r2SCAN meta-GGA gives the (001) surface of LiSrP3O9 (space group P-1) (ending in O over O and Sr) an outer atoms move out from slab middle (O) of 0.15 Å.
r2SCAN+rVV10 gives the (100) surface of La2AlSb4 (space group P-4m2) (terminated by a half-occupied layer of LaSb2, with LaAlSb2 beneath) an outer atoms move out from slab middle (La) of -0.28 Å and an outer atoms move out from slab middle (Sb) of -0.07 Å.